r2SCAN+rVV10 run on La4AsN2Te2 in C2/m finished: elastic constant (C46) = 0.5 GPa
DFT-r2SCAN run on CaZn2IrO6 in C2/c, monoclinic finished: net moment = 0.00 μB per atom
r2SCAN+rVV10 run on C13H13N in P2_1, monoclinic finished: mean electron mass = 18.00 electron masses
DFT-r2SCAN run on UNi4Sn in F-43m, cubic finished: states at the Fermi level = 0.89 per eV per atom
DFT-r2SCAN run on La8AgAl2 in Immm, orthorhombic finished: absorption of a small sphere in water (400 to 700 nm) = 16 μm²/μm³, absorption of a small sphere in water (700 to 1350 nm) = 3.7 μm²/μm³
r2SCAN+rVV10 run on Rb2BaU2S7 in I4/mmm, tetragonal finished: energy of formation = -1.78 eV per atom
DFT-HSE06 run on Rb2Mo3O9(SeO3) in P6_3, hexagonal finished: calculated least direct gap = 3.81 eV, calculated band gap with spin-orbit coupling = 3.77 eV
DFT-r2SCAN run on LaAu4Al4 in P42/nmc finished: quadrupole coupling size (Al) = 3.02 MHz, highest NQR line (Al) = 0.902 MHz
DFT-r2SCAN run on Rb2Pa(IO3)6 in R-3, rhombohedral finished: mean electron mass = 1.30 electron masses
r2SCAN+rVV10 run on Rb2HgIn2I6 in P-1 finished: energy above hull = 0.0 meV/atom, cohesive energy = 2.46 eV/atom, density = 4.99 g/cm³, formation energy with spin-orbit coupling = -0.958 eV/atom
DFT-r2SCAN run on FeAlGe in P4/nmm finished: nearest neighbours (Fe–Ge) = 2.47 Å, nearest neighbours (Fe–Al) = 2.52 Å
DFT-r2SCAN run on Sr2MgPt3Sb4 in P-4m2 finished: permittivity at 633 nm (ε1) = 1.9, permittivity at 633 nm (ε2) = 8.1